Computed values

Mg6TeS5 (space group Pm, No. 6) was studied in r²SCAN, where its directional harmonic mean hole mass ⟨1/mh*⟩⁻¹ equals 0.607 m0, its maximum phonon frequency at Γ (simulation cell) equals 377.8 cm^-1 and its mixing energy relative to MgS and MgTe in the R3m structure equals 36.09 meV per atom.